Fe5Co4Pd (#123), +1% biaxial strain parallel to (001) by vdW-DF-C09 → largest on-site spin moment 2.931 μB
WZrGe2Si2 (Amm2) by LDA → heat of formation -0.30 eV per atom